Simulation summary

## Ni4Cu2Al (P21/m)
r2SCAN results
density of states at the Fermi energy: 0.73 per eV per atom

## VGaAl2 (I-4m2)
r2SCAN results
density of states at the Fermi energy: 0.17 per eV per atom

## Ni7Pt5 (P1)
r2SCAN results
density of states at the Fermi energy: 0.79 per eV per atom

## Y3Ag4Sn4 (Immm)
r2SCAN results
density of states at the Fermi energy: 0.21 per eV per atom

## TiTa3Mo4 (P4/mmm)
r2SCAN results
density of states at the Fermi energy: 1.02 per eV per atom

## Sr3Mg4Ga4 (Immm)
r2SCAN results
density of states at the Fermi energy: 0.61 per eV per atom

## C15 CaIr2 (Fd-3m)
r2SCAN results
density of states at the Fermi energy: 0.61 per eV per atom

## Sc6PtAu5 (Immm)
r2SCAN results
density of states at the Fermi energy: 0.58 per eV per atom

## HfFeAs (Pnma)
r2SCAN results
density of states at the Fermi energy: 0.39 per eV per atom

## Ti4AuZnN2 (P-6m2)
r2SCAN results
density of states at the Fermi energy: 0.38 per eV per atom

## V3Mo2Cr2 (C2/m)
r2SCAN results
density of states at the Fermi energy: 0.78 per eV per atom

## AgAu5Al2 (Immm)
r2SCAN results
density of states at the Fermi energy: 0.29 per eV per atom

## La3CO2 (Immm)
r2SCAN results
density of states at the Fermi energy: 0.26 per eV per atom

## Nb3InC (Cmcm)
r2SCAN results
density of states at the Fermi energy: 0.52 per eV per atom

## TaPdPt (Ama2)
r2SCAN results
density of states at the Fermi energy: 0.38 per eV per atom

## Ti3VC3 (Cmcm)
r2SCAN results
density of states at the Fermi energy: 0.27 per eV per atom

## Y12Co6Pb (Im-3)
r2SCAN results
density of states at the Fermi energy: 0.51 per eV per atom

## V14MoAl (Cmmm)
r2SCAN results
density of states at the Fermi energy: 1.01 per eV per atom

## Sr4AgZn (P4/mmm)
r2SCAN results
density of states at the Fermi energy: 0.93 per eV per atom

## Pd2Ag3 (P4/mmm)
r2SCAN results
density of states at the Fermi energy: 0.22 per eV per atom

## La5MgZn4 (P4/mmm)
r2SCAN results
density of states at the Fermi energy: 0.96 per eV per atom

## Ca2Pt2ZnIn3 (Cm)
r2SCAN results
density of states at the Fermi energy: 0.42 per eV per atom

## BaPtAl (P4/nmm)
r2SCAN+rVV10 results
density of states at the Fermi energy: 0.62 per eV per atom

## Y4SnAsS2 (Imma)
r2SCAN results
density of states at the Fermi energy: 0.29 per eV per atom

## Y2MgIr4Si3 (P-4m2)
r2SCAN results
density of states at the Fermi energy: 0.59 per eV per atom

## Zr5Au3 (P4/mmm)
r2SCAN results
density of states at the Fermi energy: 0.60 per eV per atom

## Y5NbRu6 (Immm)
r2SCAN results
density of states at the Fermi energy: 0.51 per eV per atom

## Sc3Sn (Pm-3m)
r2SCAN results
density of states at the Fermi energy: 0.63 per eV per atom

## rock-salt HfN (Fm-3m)
r2SCAN results
density of states at the Fermi energy: 0.30 per eV per atom

## In2Ga3 (R-3m)
r2SCAN results
density of states at the Fermi energy: 0.35 per eV per atom

## MgIn5 (Cmmm)
r2SCAN results
density of states at the Fermi energy: 0.42 per eV per atom

## La2MgIn8 (P4/mmm)
r2SCAN results
density of states at the Fermi energy: 0.42 per eV per atom